magnesium metasilicate in R3c
functional: PET-OMat-S (machine-learned potential)
G_VRH: 135.5 GPa
E_Hill: 335.7 GPa
C11: 442.9 GPa
C12: 146.9 GPa
C13: 105.5 GPa
C33: 347.8 GPa
expt.: MgSiO3 (enstatite, orthorhombic pyroxene): shear modulus = 75.7 GPa (298 K, isotropic average); MgSiO3 (phase not stated): Young's modulus = 90 GPa (ceramic)

Ir₂RuVO₈ in Immm
functional: PET-OMat-S (machine-learned potential)
atomic volume: 11 A^3/atom

Sn₆Si₅Ge in Cm
functional: PBEsol
remark: doubtful: it relaxed to a cell whose proportions differ from the given one's by over 8%
bulk modulus B0: 60 GPa

zinc-blende CdS in F-43m, +2.4% uniaxial strain along [111], other dimensions held
functional: r2SCAN+D4
mean high-frequency relative permittivity: 5.526
polarization-averaged long-wavelength refractive index: 2.351
expt.: unstrained CdS (hawleyite, F-43m): refractive index = 2.5 (at 589 nm); unstrained CdS (zincblende, F-43m): electronic permittivity = 5.27

Al₂B₃N₅ in Imm2, +1% biaxial strain in the (001) plane
functional: PBEsol
remark: without LO-TO splitting
ω_max(Γ): 1032 1/cm

BiVO₅ in C2/c, -0.75% biaxial strain in the (001) plane
functional: PBEsol
remark: doubtful
mean high-frequency relative permittivity: 5.139
polarization-averaged long-wavelength refractive index: 2.267

ReHfSe₂Te₂ in P6̄m2
functional: optB88-vdW
atomic volume: 26 A^3/atom

CsBrF₂ in P6₃/mmc
functional: BEEF-vdW
remark: without LO-TO splitting
ω_max(Γ): 461 1/cm

In₃BP₄ in Pmm2
functional: PET-MAD-S 1.6 (machine-learned potential)
G_VRH: 40.72 GPa
E_Hill: 103.9 GPa
ν_VRH: 0.276
polycrystalline longitudinal sound velocity: 5.341 km s⁻¹
polycrystalline transverse sound velocity: 2.969 km s⁻¹
Debye temperature (elastic): 353.9 K

dilithium polonide in Fm3̄m
functional: r2SCAN
mean high-frequency relative permittivity: 5.278
polarization-averaged long-wavelength refractive index: 2.297
birefringence (ne − no): 0.000

Zn₃BeS₄ in I4̄2m
functional: PET-OMat-S (machine-learned potential)
G_VRH: 40.12 GPa
E_Hill: 102.1 GPa
total-energy difference E − E_P4̄3m: -8.37 meV per atom
ν_VRH: 0.272
polycrystalline longitudinal sound velocity: 5.870 km s⁻¹
polycrystalline transverse sound velocity: 3.284 km s⁻¹

MoAlNb₂ in P4/mmm
functional: PBEsol
N(E) within ~0.2 eV of EF: 0.778 states/eV per atom
mean Fermi velocity ⟨vF⟩: 3.335 10⁵ m/s
G_VRH: 68.26 GPa
E_Hill: 182.1 GPa
C11: 259.1 GPa
C12: 146.1 GPa